First-principles data

| compound | system | method | remark | result |
|---|---|---|---|---|
| gaseous VBr3 | name: vanadium tribromide | B2GP-PLYP-D3(BJ)//ωB97X-D3(BJ) | not checked against measurements; an electronic state is unsure | adiabatic ionisation energy 8.26 eV; vertical EA 2.70 eV; electron affinity (adiabatic) 3.19 eV |
| gaseous BMe2(NH2) | name: aminodimethylborane | B2GP-PLYP-D3(BJ)//ωB97X-D3(BJ) | not checked against measurements | adiabatic ionisation energy 9.67 eV |
| gaseous CH3SiCl2SiCl2CH2 | - | ωB97M-V//ωB97X-D3(BJ) | not checked against measurements | IP_ad (cation rearranges during geometry optimization) 5.64 eV |
| gaseous AsH2(tBu) | name: (tert-butyl)arsine | r2SCAN-D4//ωB97X-D3(BJ) | - | adiabatic ionisation energy 8.39 eV |
| gaseous TaCl4(thf) | name: tetrachloro(tetrahydrofuran)tantalum | ωB97M-V//ωB97X-D3(BJ) | not checked against measurements | adiabatic ionisation energy 6.58 eV |
| gaseous LaH | name: lanthanum monohydride | ωB97M-V//ωB97X-D3(BJ) | not checked against measurements; spin-contaminated | adiabatic ionisation energy 5.48 eV; vertical EA 0.56 eV; electron affinity (adiabatic) 0.60 eV; VDE of the anion 0.67 eV |
| gaseous PH2(tBu) | name: (tert-butyl)phosphine | B2GP-PLYP-D3(BJ)//ωB97X-D3(BJ) | not checked against measurements | adiabatic ionisation energy 8.46 eV |
| gaseous SiCl(CO) | name: carbonylchlorosilicon | ωB97M-V//ωB97X-D3(BJ) | not checked against measurements | adiabatic ionisation energy 7.33 eV |
| gaseous MoOCl2(SMe2) | name: dichloro(dimethyl sulfide)oxomolybdenum | ωB97M-V//ωB97X-D3(BJ) | not checked against measurements; a ground state's spin is unsure | adiabatic ionisation energy 7.37 eV |
| gaseous GeF2Cl2 | name: dichlorodifluorogermane | ωB97M-V//ωB97X-D3(BJ) | not checked against measurements | adiabatic ionisation energy 12.08 eV; vertical EA 0.30 eV; electron affinity (adiabatic) 1.90 eV; VDE of the anion 3.71 eV |
| gaseous TiF4 | name: titanium tetrafluoride | ωB97M-V//ωB97X-D3(BJ) | not checked against measurements | adiabatic ionisation energy 14.38 eV; vertical EA 0.69 eV; electron affinity (adiabatic) 1.76 eV; VDE of the anion 2.74 eV |
| gaseous BMe(CH2tBu) | name: methyl(neopentyl)boron | ωB97M-V//ωB97X-D3(BJ) | not checked against measurements | adiabatic ionisation energy 5.62 eV |
| gaseous AuF2 | name: gold difluoride | r2SCAN-D4//ωB97X-D3(BJ) | not checked against measurements | adiabatic ionisation energy 11.90 eV; vertical EA 3.74 eV |
| gaseous HCS | name: thioformyl radical | ωB97M-V//ωB97X-D3(BJ) | - | adiabatic ionisation energy 7.58 eV |
| gaseous MoCl5(NHMe) | name: pentachloro(methylamido)molybdenum | ωB97M-V//ωB97X-D3(BJ) | not checked against measurements; the ion is at best metastable | adiabatic ionisation energy 8.97 eV |
| gaseous C6H5Br | name: bromobenzene | r2SCAN-D4//ωB97X-D3(BJ) | - | adiabatic ionisation energy 8.67 eV |
| gaseous W(NO) | name: nitrosyltungsten | B2GP-PLYP-D3(BJ)//ωB97X-D3(BJ) | not checked against measurements; a ground state's spin is unsure; spin-contaminated | adiabatic ionisation energy 8.02 eV |
| gaseous Co2(CO)8 | name: dicobalt octacarbonyl | B2GP-PLYP-D3(BJ)//ωB97X-D3(BJ) | not checked against measurements; the double hybrid and the other functionals disagree | IP_ad (cation rearranges during geometry optimization) 10.32 eV; electron affinity (adiabatic, anion rearranged) 0.06 eV |
| gaseous Ga(tBu) | name: (tert-butyl)gallium | ωB97M-V//ωB97X-D3(BJ) | not checked against measurements | adiabatic ionisation energy 6.79 eV |
| gaseous TaF4(OMe2) | name: (dimethyl ether)tetrafluorotantalum | ωB97M-V//ωB97X-D3(BJ) | not checked against measurements | adiabatic ionisation energy 6.29 eV |
| gaseous Co(SiCl3) | name: (trichlorosilyl)cobalt | ωB97M-V//ωB97X-D3(BJ) | not checked against measurements; a ground state's spin is unsure | IP_ad (cation rearranges during geometry optimization) 7.99 eV; electron affinity (adiabatic) 1.51 eV; VDE of the anion 1.71 eV |
| gaseous Si3H8 | name: trisilane | r2SCAN-D4//ωB97X-D3(BJ) | - | adiabatic ionisation energy 9.00 eV |
| gaseous RhCl2 | name: rhodium dichloride | r2SCAN-D4//ωB97X-D3(BJ) | not checked against measurements; a ground state's spin is unsure | adiabatic ionisation energy 9.68 eV |
| gaseous (CH2SiH2)3 | name: 1,3,5-trisilacyclohexane | r2SCAN-D4//ωB97X-D3(BJ) | - | adiabatic ionisation energy 9.07 eV |